Computed values

RhIn₆ (P4/mmm) by r²SCAN -> volume 24.0 Å³ per atom
NaNpBr4 (Imma) by r2SCAN+rVV10 -> volume 34.4 Å³ per atom
Y6CuBi2 (P-62m) by r2SCAN+rVV10 -> volume 28.1 Å³ per atom
Rb₂Zr(PO₄)₂ (P3̄) by r²SCAN -> volume 17.3 Å³ per atom
Mn₂UPuO₈ (Cmmm) by r2SCAN+U -> volume 12.6 Å³ per atom
NaIn₂PaBr₈ (P2/m) by r2SCAN+rVV10 -> volume 36.1 Å³ per atom
Cu5Mn2O10 (P-1) by r2SCAN+U -> volume 11.7 Å³ per atom
phosphorus pentasulfide (P1̄) by r2SCAN+rVV10 -> volume 25.0 Å³ per atom
EuGe (Cmcm) by r²SCAN -> volume 26.1 Å³ per atom
BaPbGa₄O₈ (Imm2) by r²SCAN -> volume 14.8 Å³ per atom
TlAg2MnS4 (I-42m) by r²SCAN -> volume 23.2 Å³ per atom
AgIn(BF₄)₂ (P3̄) by r²SCAN -> volume 15.0 Å³ per atom
La₃In₅S₁₂ (Ia3̄d) by r2SCAN+rVV10 -> volume 25.0 Å³ per atom
Sc₆CuIn₃ (P2₁/m) by r²SCAN -> volume 21.8 Å³ per atom
ZrMoSi (Pnma) by r²SCAN -> volume 16.9 Å³ per atom
Ca₂LaYS₄ (P2/m) by r²SCAN -> volume 23.1 Å³ per atom
Pu₃HfO₇ (Cmcm) by r2SCAN+U -> volume 14.3 Å³ per atom
Co₈RhSe₈ (Fm3̄m) by r²SCAN -> volume 17.0 Å³ per atom
BaMgZnGe₂ (I4̄m2) by r²SCAN -> volume 23.1 Å³ per atom
Cs2Ag2PaSe4 (C2/m) by r2SCAN+rVV10 -> volume 29.9 Å³ per atom
Sr₃Ag₄Zn₄ (Immm) by r²SCAN -> volume 24.0 Å³ per atom
Cr₂FeIr (Pmmm) by r²SCAN -> volume 13.4 Å³ per atom
Ti₄MoN₄ (I4/m) by r²SCAN -> volume 10.4 Å³ per atom
MoTe2Se2Br (P-1) by r2SCAN+rVV10 -> volume 27.8 Å³ per atom